Q: What does PBEsol give for a single F adatom on Ir(110)?
A: The nearest-neighbor Ir distance at the saddle point of the minimum-barrier hop is 2.01 Å, the hTS of the easiest hop (zero at the clean surface's outermost atom) is 1.77 Å, the q_Bader(TS), lowest-barrier hop is -0.58 e and the magnitude of the Hirshfeld atomic spin population N↑ − N↓ of the adatom at the easiest hop's saddle point is 0.00 μB.